Relaxed structures from a DFT study of randomly placed Ag atoms on Cu sites in Cu (Fm-3m); 5.8 per 100 lattice sites

They can include metastable forms, forms that only their symmetry keeps from distorting, and reference structures, such as a clean host or a free molecule. Many lattices were held, and may come from another functional. Learned potentials proposed many of the starting structures, and made any amorphous part.

A periodic cell (12 Ag and 196 Cu atoms), relaxed in PBEsol with the lattice free:
208
Lattice="3.5928 -8.9836 8.9931 3.5883 -7.1911 -10.7941 12.5909 5.4018 0.0051" pbc="T T T"
Cu 7.154 -5.429 -9.059
Cu 9.044 -3.652 -9.077
Cu 5.338 -7.196 -9.015
Cu 10.824 -5.405 -9.004
Cu 12.601 -3.639 -8.962
Cu 16.177 -3.593 -8.978
Cu 14.427 -1.809 -8.937
Cu 8.929 -8.961 -7.27
Cu 7.125 -7.151 -7.252
Cu 9.041 -5.384 -7.259
Cu 5.377 -8.983 -7.195
Cu 3.575 -7.219 -7.186
Cu 10.83 -7.201 -7.239
Cu 5.298 -5.442 -7.221
Cu 12.605 -5.417 -7.19
Cu 16.173 -5.391 -7.203
Ag 7.126 -3.661 -7.159
Cu 10.841 -3.635 -7.197
Cu 14.375 -3.619 -7.198
Cu 12.591 -1.806 -7.203
Cu 14.408 0.011 -7.155
Cu 5.386 -10.836 -5.469
Cu 7.179 -9.026 -5.461
Cu 8.952 -10.788 -5.365
Cu 5.378 -7.175 -5.428
Ag 8.965 -7.158 -5.402
Cu 12.585 -7.19 -5.39
Cu 16.188 -7.172 -5.424
Cu 3.61 -5.394 -5.413
Cu 10.847 -5.366 -5.395
Cu 14.379 -5.403 -5.401
Cu 12.612 -3.607 -5.4
Cu 16.145 -3.614 -5.438
Cu 14.372 -1.831 -5.43
Cu 12.581 0.014 -5.419
Cu 10.779 -8.955 -5.344
Cu 7.101 -5.407 -5.329
Cu 9.029 -3.663 -5.323
Cu 5.309 -3.576 -5.336
Cu 10.87 -1.816 -5.346
Cu 7.141 -1.748 -5.307
Cu 8.955 -12.618 -3.604
Cu 7.196 -10.844 -3.625
Cu 14.421 -10.793 -3.604
Ag 5.394 -9.014 -3.603
Cu 8.941 -9.002 -3.565
Cu 12.585 -8.931 -3.563
Cu 16.202 -8.93 -3.65
Cu 3.584 -7.206 -3.602
Cu 14.384 -7.169 -3.597
Cu 17.988 -7.17 -3.628
Cu 10.806 -7.137 -3.572
Cu 5.352 -5.396 -3.572
Cu 12.604 -5.374 -3.603
Cu 16.153 -5.431 -3.613
Cu 7.167 -3.62 -3.62
Cu 10.807 -3.616 -3.576
Cu 14.399 -3.597 -3.617
Cu 3.603 -3.535 -3.565
Cu 12.569 -1.852 -3.575
Cu 5.338 -1.751 -3.606
Cu 9.044 -1.796 -3.641
Cu 10.823 0.011 -3.612
Ag 14.369 0.017 -3.569
Cu 7.197 0.07 -3.616
Cu 12.554 1.867 -3.608
Cu 10.729 -10.797 -3.542
Cu 7.172 -7.138 -3.521
Cu 8.986 -5.354 -3.526
Cu 12.632 -10.791 -1.865
Cu 10.76 -8.913 -1.861
Cu 8.93 -14.407 -1.818
Cu 10.752 -12.65 -1.846
Cu 7.163 -12.595 -1.816
Cu 14.386 -12.64 -1.821
Cu 5.41 -10.828 -1.76
Cu 8.897 -10.801 -1.848
Ag 16.219 -10.775 -1.797
Cu 7.208 -8.981 -1.755
Cu 14.372 -8.958 -1.848
Cu 18.023 -8.935 -1.81
Cu 8.978 -7.16 -1.792
Cu 16.237 -7.182 -1.83
Cu 12.564 -7.133 -1.826
Cu 3.647 -5.397 -1.779
Cu 7.171 -5.35 -1.767
Cu 10.793 -5.386 -1.779
Cu 14.392 -5.336 -1.833
Cu 5.356 -3.6 -1.779
Cu 9.024 -3.615 -1.775
Cu 12.576 -3.612 -1.79
Cu 16.168 -3.605 -1.756
Cu 1.778 -3.495 -1.792
Cu 14.377 -1.893 -1.782
Cu 3.591 -1.754 -1.791
Ag 7.205 -1.778 -1.795
Cu 10.776 -1.808 -1.801
Cu 9.066 0.045 -1.807
Cu 12.499 -0.001 -1.79
Cu 5.356 0.053 -1.801
Cu 10.815 1.821 -1.805
Cu 12.576 3.626 -1.806
Cu 5.385 -7.163 -1.749
Cu 8.884 -12.632 -0.051
Ag 10.729 -10.757 -0.084
Cu 12.576 -8.937 -0.057
Cu 7.143 -14.394 -0.002
Cu 7.197 -10.776 0.013
Cu 14.387 -10.765 -0.012
Cu 5.417 -8.984 0
Cu 8.938 -8.919 0.002
Cu 3.621 -7.246 0.021
Cu 7.174 -7.167 -0.011
Cu 10.787 -7.181 0
Cu 17.996 -7.168 0.031
Ag 14.414 -7.146 0.011
Cu 5.368 -5.387 0.019
Cu 8.993 -5.396 0.003
Cu 12.551 -5.35 0.018
Cu 16.242 -5.335 0.024
Cu 10.785 -3.601 0.006
Cu 14.378 -3.611 0.031
Cu 3.592 -3.535 -0.006
Cu 1.769 -1.781 0.008
Cu 5.354 -1.756 0.03
Cu 9.052 -1.782 0.035
Cu 12.54 -1.849 0.007
Cu 3.563 -0.003 -0.004
Cu 10.811 0.01 0.015
Ag 14.372 -0.004 0.003
Cu 7.221 0.061 0.021
Cu 5.392 1.76 -0.004
Cu 9.033 1.81 -0.006
Cu 12.563 1.84 0.014
Cu 10.837 3.569 0.007
Cu 16.261 -8.964 0.058
Cu 7.193 -3.618 0.057
Cu 5.328 -3.586 1.739
Cu 7.205 -1.739 1.73
Cu 7.185 -12.566 1.805
Cu 5.419 -10.748 1.804
Cu 8.911 -10.724 1.847
Cu 14.447 -8.955 1.846
Cu 7.177 -8.946 1.802
Cu 10.738 -8.918 1.841
Cu 5.385 -7.2 1.798
Cu 8.977 -7.178 1.789
Cu 12.558 -7.182 1.839
Cu 3.614 -5.409 1.827
Cu 7.178 -5.445 1.76
Cu 10.791 -5.401 1.798
Cu 1.795 -3.558 1.837
Cu 9.04 -3.6 1.772
Cu 12.58 -3.598 1.813
Cu 16.195 -3.587 1.818
Cu 3.555 -1.77 1.794
Cu 10.81 -1.793 1.812
Cu 14.374 -1.847 1.84
Cu 5.389 0.019 1.79
Cu 9.032 0.022 1.784
Cu 12.554 -0.001 1.844
Cu 10.803 1.8 1.808
Ag 12.629 -10.752 1.856
Cu 16.25 -7.139 1.856
Cu 14.391 -5.334 1.858
Ag 7.148 -3.592 3.545
Cu 5.415 -12.521 3.585
Cu 7.166 -10.737 3.608
Cu 5.39 -8.967 3.596
Cu 8.959 -8.936 3.616
Cu 3.581 -7.211 3.592
Cu 7.174 -7.176 3.6
Cu 10.791 -7.173 3.608
Cu 14.4 -7.152 3.591
Cu 9.016 -5.458 3.564
Cu 5.349 -5.445 3.598
Cu 12.587 -5.385 3.604
Cu 16.199 -5.349 3.606
Cu 3.606 -3.607 3.577
Cu 10.823 -3.599 3.571
Cu 14.376 -3.584 3.623
Cu 12.586 -1.795 3.608
Cu 9.037 -1.735 3.561
Cu 10.8 0.016 3.607
Cu 14.388 -0.009 3.569
Cu 12.605 -8.922 3.655
Cu 5.386 -10.754 5.392
Cu 7.164 -8.957 5.398
Cu 5.364 -7.21 5.396
Cu 8.977 -7.171 5.405
Cu 12.628 -7.178 5.395
Cu 7.137 -5.463 5.439
Cu 3.589 -5.411 5.369
Cu 10.838 -5.445 5.403
Cu 14.384 -5.365 5.379
Ag 9.016 -3.614 5.437
Cu 12.582 -3.586 5.398
Cu 16.186 -3.58 5.385
Cu 14.388 -1.78 5.375
Cu 10.829 -1.746 5.398
Cu 14.421 -3.575 7.137
Cu 5.362 -8.991 7.194
Cu 3.582 -7.192 7.171
Cu 7.151 -7.219 7.201
Cu 10.812 -7.207 7.192
Cu 8.989 -5.465 7.241
Cu 12.618 -5.427 7.158
Cu 16.151 -3.587 8.99

A periodic cell (12 Ag and 196 Cu atoms), relaxed in PBEsol with the lattice free:
208
Lattice="3.5703 -7.2126 -10.8129 -10.8012 3.5715 -7.2155 7.2076 10.8051 -3.5728" pbc="T T T"
Cu -0.004 7.143 -21.544
Cu -1.726 3.572 -19.815
Cu 0.019 5.37 -19.797
Cu 0.03 7.153 -18.05
Cu -3.547 -0.031 -17.969
Cu -1.739 1.71 -18.035
Ag -3.636 3.571 -18.04
Cu 0.045 3.582 -18.035
Cu -1.755 5.439 -18.032
Cu 1.814 5.382 -18.015
Cu -5.38 -1.851 -17.945
Cu -5.384 -3.635 -16.217
Cu -7.208 -1.835 -16.21
Cu -3.576 -1.813 -16.208
Cu -5.397 -0.053 -16.189
Cu -1.783 -0.013 -16.196
Cu 0.049 1.729 -16.2
Cu 3.498 1.796 -16.249
Ag -1.744 3.585 -16.154
Cu 1.759 3.595 -16.203
Cu 5.314 3.628 -16.236
Cu -3.64 5.435 -16.164
Cu 3.564 5.372 -16.198
Cu 0.057 5.451 -16.193
Cu -1.832 7.133 -16.195
Cu 1.867 7.155 -16.196
Ag 0.007 8.952 -16.204
Cu -3.609 1.709 -16.143
Cu -5.347 -1.84 -14.454
Cu -3.588 -3.633 -14.433
Ag -0.058 -3.636 -14.415
Cu -1.852 -1.783 -14.398
Cu 1.753 -1.794 -14.424
Cu -7.206 -0.027 -14.45
Cu -3.594 -0.03 -14.389
Cu -0.021 -0.035 -14.399
Cu 3.482 -0.048 -14.398
Cu -5.397 1.757 -14.393
Cu 1.771 1.782 -14.392
Ag 5.301 1.79 -14.353
Cu -3.62 3.579 -14.354
Cu 3.499 3.639 -14.386
Cu -5.395 5.394 -14.399
Cu 1.784 5.409 -14.368
Cu 5.351 5.363 -14.378
Cu -3.593 7.184 -14.396
Cu 3.589 7.164 -14.361
Cu -1.833 8.968 -14.367
Cu -1.781 1.734 -14.347
Cu 0.057 3.592 -14.333
Cu 7.193 3.638 -14.349
Cu -1.79 5.424 -14.339
Cu 0.006 7.159 -14.334
Cu 1.849 8.962 -14.349
Cu -0.043 -5.475 -12.581
Cu -1.877 -3.644 -12.569
Cu -3.607 -1.832 -12.6
Cu -0.06 -1.792 -12.553
Cu 3.479 -1.834 -12.617
Cu 5.341 -0.107 -12.627
Cu -5.348 -0.016 -12.615
Cu -1.812 -0.025 -12.575
Cu 1.705 -0.015 -12.602
Cu -7.166 1.714 -12.619
Cu -3.584 1.781 -12.61
Cu -0.016 1.781 -12.577
Cu 3.482 1.838 -12.561
Cu 7.226 1.862 -12.593
Cu -5.407 3.576 -12.624
Cu -1.795 3.58 -12.608
Cu 1.765 3.609 -12.553
Cu 9.002 3.617 -12.584
Cu -3.59 5.374 -12.604
Cu -0.008 5.391 -12.563
Cu 3.563 5.394 -12.56
Cu 7.15 5.391 -12.567
Cu -5.342 7.157 -12.621
Cu -1.803 7.19 -12.579
Cu 1.794 7.185 -12.563
Cu 5.365 7.162 -12.572
Cu -3.596 8.959 -12.6
Cu 0.002 8.987 -12.593
Cu 3.607 8.957 -12.571
Cu -1.838 10.74 -12.59
Cu 1.726 -3.584 -12.544
Cu 5.349 3.649 -12.543
Cu -5.346 1.775 -10.854
Cu -0.075 -3.641 -10.797
Cu -1.836 -1.833 -10.791
Cu 1.698 -1.841 -10.751
Cu -7.194 -0.046 -10.818
Cu -3.596 -0.03 -10.807
Cu -0.038 -0.011 -10.767
Ag 3.561 -0.013 -10.759
Cu -9.045 1.722 -10.829
Cu -1.82 1.784 -10.803
Cu 1.715 1.824 -10.758
Cu 5.368 1.88 -10.801
Cu -7.143 3.612 -10.838
Cu -3.59 3.579 -10.827
Cu -0.044 3.593 -10.793
Cu 3.555 3.604 -10.767
Cu 7.19 3.605 -10.784
Cu -5.362 5.37 -10.826
Cu -1.811 5.38 -10.812
Cu 1.771 5.395 -10.778
Cu 5.374 5.391 -10.766
Cu 8.958 5.388 -10.822
Cu -3.584 7.166 -10.807
Cu -0.016 7.19 -10.802
Cu 3.579 7.178 -10.77
Cu 7.166 7.17 -10.794
Cu -5.312 8.968 -10.782
Cu -1.804 8.973 -10.805
Cu 1.795 8.971 -10.787
Cu 0 10.735 -10.767
Cu -3.561 10.782 -10.793
Cu -1.813 12.585 -10.761
Cu 1.73 -5.404 -10.745
Cu 3.531 -3.573 -10.707
Cu 5.383 -1.857 -10.697
Cu 1.741 -3.629 -8.991
Cu -0.066 -1.836 -8.997
Cu -5.355 -0.071 -9.011
Cu -1.843 -0.024 -9.017
Ag -7.181 1.773 -9.013
Cu -3.614 1.777 -9.017
Cu -0.054 1.795 -9
Cu 3.584 1.843 -8.958
Cu -8.992 3.589 -9.027
Cu -5.334 3.612 -9.013
Cu -1.832 3.582 -9.015
Cu 1.756 3.606 -9.007
Cu 5.392 3.619 -8.989
Cu -7.146 5.338 -9.005
Cu -3.582 5.382 -9.019
Cu -0.041 5.386 -9.024
Cu 3.575 5.38 -8.998
Cu 7.218 5.391 -9
Cu -5.363 7.149 -9.015
Cu -1.807 7.177 -9.026
Cu 1.762 7.186 -9.014
Cu 5.391 7.171 -9.01
Cu -7.09 8.953 -9.047
Cu -3.56 8.969 -9.008
Cu -0.026 8.974 -9.011
Cu 3.584 8.992 -8.999
Cu -1.785 10.779 -9.009
Cu 1.784 10.77 -9.007
Cu 0.008 12.577 -9.018
Cu 3.574 -1.837 -8.931
Cu 1.72 -0.009 -8.932
Cu 5.415 0.007 -8.905
Cu 1.731 5.384 -7.254
Cu 3.581 7.183 -7.305
Cu 1.761 -1.863 -7.247
Cu -1.84 -1.841 -7.22
Cu -3.608 -0.043 -7.223
Cu -0.089 -0.018 -7.247
Cu 3.624 0.002 -7.236
Cu -5.36 1.768 -7.189
Cu -1.838 1.782 -7.232
Cu 1.765 1.844 -7.245
Cu -7.183 3.618 -7.185
Cu -3.604 3.589 -7.211
Cu -0.039 3.59 -7.233
Cu 3.591 3.594 -7.232
Cu -5.371 5.394 -7.209
Cu -1.814 5.385 -7.232
Cu 5.445 5.403 -7.238
Cu -3.568 7.172 -7.222
Cu -0.05 7.184 -7.24
Cu 7.205 7.189 -7.204
Cu -1.805 8.982 -7.219
Cu 1.73 8.992 -7.244
Cu 5.432 8.974 -7.245
Cu -0.032 10.784 -7.214
Cu 3.58 10.817 -7.237
Cu 1.748 12.547 -7.212
Cu -0.059 -1.858 -5.453
Cu -3.61 1.743 -5.463
Cu -5.427 3.584 -5.453
Cu -1.812 3.594 -5.471
Cu 1.667 7.177 -5.46
Cu 1.757 -3.581 -5.428
Cu -1.817 -0.033 -5.443
Ag 1.791 -0.017 -5.442
Cu -0.065 1.816 -5.429
Cu 3.64 1.85 -5.434
Cu 1.748 3.57 -5.417
Cu -3.602 5.423 -5.443
Cu -0.042 5.38 -5.44
Ag 3.603 5.431 -5.401
Cu -1.796 7.176 -5.415
Cu 5.514 7.203 -5.388
Ag 3.609 8.954 -5.426
Cu 7.221 9.022 -5.373
Cu 5.391 10.775 -5.367
Cu -1.827 1.737 -3.662
Cu -0.078 3.626 -3.67
Cu -0.047 -0.056 -3.626
Cu 1.831 1.814 -3.642
Cu 3.675 3.559 -3.614
Cu 1.73 5.44 -3.632
Cu 3.669 7.187 -3.484
Cu 5.46 9.01 -3.539
Ag -0.045 1.789 -1.787
Ag 1.844 3.65 -1.785

A periodic cell (12 Ag and 196 Cu atoms), relaxed in PBEsol with the lattice free:
208
Lattice="-0.0013 7.1305 10.7088 0.0004 -10.6946 7.1383 14.6568 -0.0012 -0.0009" pbc="T T T"
Cu 0.003 -1.769 1.781
Cu 3.688 -1.769 1.776
Cu 7.334 -1.762 1.777
Ag 10.956 -1.775 1.768
Cu 1.843 0.012 1.767
Cu 5.505 -0.021 1.789
Cu 9.105 0.039 1.782
Cu 12.856 0.024 1.76
Cu 0 -3.594 3.514
Cu 3.681 -3.541 3.544
Cu 7.326 -3.541 3.548
Cu 1.871 -1.755 3.51
Cu 12.816 -1.764 3.549
Cu 0.011 0.066 3.511
Cu 12.825 -5.349 3.568
Cu 10.98 -3.582 3.605
Cu 5.509 -1.774 3.555
Cu 9.113 -1.767 3.609
Cu 3.689 -0.006 3.559
Cu 7.319 -0.009 3.597
Cu 10.956 0.02 3.619
Cu 1.891 1.739 3.576
Cu 9.148 1.739 3.636
Cu 12.764 1.735 3.575
Cu 5.496 1.769 3.587
Cu 5.497 -7.135 5.232
Cu 3.675 -5.343 5.238
Cu 1.809 -7.144 5.295
Cu 9.188 -7.133 5.298
Cu 12.826 -7.139 5.317
Cu 10.984 -5.36 5.321
Cu 7.337 -5.301 5.288
Cu 14.643 -5.347 5.327
Cu 1.834 -3.591 5.269
Cu 9.155 -3.562 5.327
Cu 12.796 -3.588 5.332
Cu 5.528 -3.548 5.299
Cu 3.668 -1.752 5.303
Cu 10.992 -1.783 5.342
Ag 0.007 -1.745 5.322
Cu 5.495 -0.006 5.338
Cu 7.317 -1.789 5.353
Cu 1.9 0.036 5.365
Cu 9.143 -0.01 5.396
Cu 12.773 0.033 5.356
Cu 0.006 1.698 5.402
Cu 3.7 1.778 5.36
Cu 7.31 1.788 5.354
Cu 10.965 1.789 5.385
Cu 1.899 3.548 5.386
Cu 5.494 3.562 5.359
Cu 12.773 3.554 5.421
Cu 0.007 -10.674 7.146
Cu 5.496 -9.013 7.117
Cu 9.184 -8.98 7.073
Cu 1.823 -8.941 7.111
Cu 12.816 -8.918 7.096
Cu 14.648 -7.176 7.078
Ag 3.709 -7.122 7.117
Ag 7.293 -7.149 7.09
Cu 11.004 -7.143 7.069
Cu 1.794 -5.361 7.071
Cu 12.784 -5.359 7.078
Cu 5.545 -5.292 7.128
Cu 9.191 -5.289 7.096
Cu 0.001 -3.552 7.112
Ag 3.659 -3.57 7.135
Cu 7.33 -3.568 7.128
Cu 10.993 -3.567 7.106
Cu 1.841 -1.765 7.141
Cu 5.531 -1.768 7.136
Cu 9.149 -1.838 7.092
Cu 3.733 -0.007 7.128
Cu 7.266 0.007 7.093
Cu 11.005 -0.005 7.118
Cu 1.874 1.805 7.121
Cu 5.501 1.793 7.137
Cu 9.124 1.835 7.094
Cu 12.81 1.783 7.146
Cu 0.016 3.513 7.081
Cu 3.697 3.562 7.148
Cu 7.309 3.577 7.129
Cu 10.956 3.579 7.139
Cu 12.789 -1.782 7.151
Cu 14.624 0.036 7.173
Cu 3.693 -8.96 8.947
Cu 11.011 -8.994 8.907
Cu 14.651 -8.919 8.866
Cu 1.865 -7.182 8.932
Cu 12.732 -7.174 8.885
Cu 11.035 -5.295 8.924
Ag 14.639 -5.332 8.906
Cu 9.159 -3.565 8.926
Cu 12.789 -3.534 8.925
Cu 7.282 -1.837 8.936
Cu 10.996 -1.835 8.896
Cu 14.62 -1.82 8.936
Cu 5.523 0.005 8.947
Ag 9.09 -0.001 8.89
Cu 12.849 0.004 8.908
Cu 3.744 1.806 8.945
Cu 7.26 1.838 8.927
Cu 10.994 1.827 8.875
Cu 14.636 1.844 8.936
Cu 1.9 3.514 8.931
Cu 12.789 3.547 8.905
Cu 5.49 3.596 8.931
Cu 9.129 3.56 8.913
Ag 0.031 5.327 8.899
Cu 3.659 5.345 8.925
Cu 7.31 5.343 8.905
Cu 10.983 5.329 8.923
Cu 7.286 -8.972 8.966
Cu 5.507 -7.129 9.007
Ag 9.211 -7.139 8.96
Cu 3.655 -5.345 9.016
Cu 7.318 -5.288 8.97
Cu 5.517 -3.57 8.985
Cu 1.838 -3.508 8.993
Cu 3.737 -1.766 8.996
Ag 1.848 0.018 8.969
Cu 3.67 -7.148 10.724
Cu 5.497 -5.346 10.743
Cu 3.683 -3.552 10.745
Cu 10.978 -3.539 10.734
Cu 12.853 -1.82 10.735
Cu 14.608 0.005 10.748
Cu 5.507 1.801 10.74
Cu 9.093 1.843 10.742
Cu 12.857 1.827 10.715
Cu 10.97 3.52 10.668
Cu 3.688 3.576 10.727
Cu 7.299 3.593 10.711
Cu 1.877 5.346 10.744
Cu 9.109 5.347 10.654
Cu 12.827 5.334 10.697
Cu 5.495 5.365 10.703
Ag 14.636 -7.185 10.778
Cu 7.305 -7.124 10.753
Cu 11.036 -7.133 10.769
Cu 1.883 -5.323 10.777
Cu 9.171 -5.293 10.757
Cu 12.758 -5.305 10.772
Cu 7.324 -3.572 10.751
Cu 0.001 -3.546 10.786
Cu 1.837 -1.803 10.782
Cu 5.517 -1.783 10.755
Cu 9.111 -1.844 10.761
Cu 3.73 0.014 10.779
Cu 7.286 0 10.766
Ag 11.013 0.006 10.755
Cu 1.856 1.826 10.774
Cu 0.025 3.547 10.762
Cu 9.149 -7.112 12.479
Cu 3.695 -5.352 12.498
Cu 7.322 -5.351 12.504
Cu 10.967 -5.332 12.516
Cu 1.852 -3.562 12.519
Cu 5.502 -3.574 12.504
Cu 9.149 -3.575 12.533
Cu 12.813 -3.556 12.526
Cu 0.003 -1.768 12.513
Cu 3.677 -1.786 12.508
Cu 7.323 -1.793 12.527
Cu 1.837 0.002 12.486
Cu 5.506 0.003 12.533
Cu 9.114 0.004 12.531
Cu 0.009 1.769 12.501
Cu 3.68 1.8 12.51
Cu 7.309 1.793 12.508
Cu 10.982 1.845 12.539
Cu 12.849 3.542 12.497
Cu 1.851 3.58 12.508
Cu 5.505 3.592 12.489
Cu 9.099 3.554 12.5
Cu 0.002 -5.314 12.558
Cu 10.984 -1.826 12.554
Cu 12.857 0.005 12.551
Cu 1.896 -5.361 14.242
Cu 0.009 -3.521 14.247
Cu 3.656 -0.01 14.246
Cu 1.83 1.773 14.245
Cu 5.506 1.806 14.246
Cu 5.491 -5.353 14.272
Cu 9.145 -5.362 14.282
Cu 12.783 -5.347 14.256
Cu 3.677 -3.578 14.26
Cu 7.32 -3.594 14.264
Cu 10.98 -3.582 14.294
Cu 1.841 -1.78 14.257
Cu 5.498 -1.81 14.257
Cu 9.154 -1.795 14.275
Cu 12.823 -1.783 14.28
Cu 0.007 -0.005 14.278
Cu 7.335 -0.003 14.278
Cu 10.988 0.006 14.251
Cu 9.151 1.79 14.267
Cu 5.488 -3.593 16.036
Cu 9.153 -3.589 16.027
Cu 1.877 -3.54 16.04
Cu 12.8 -3.548 16.04
Cu 0.001 -1.802 16.039
Cu 3.676 -1.819 16
Cu 7.323 -1.847 15.992
Cu 10.989 -1.778 16.018
Cu 3.664 -3.569 17.836
Cu 7.326 -3.574 17.823
Cu 10.991 -3.547 17.773
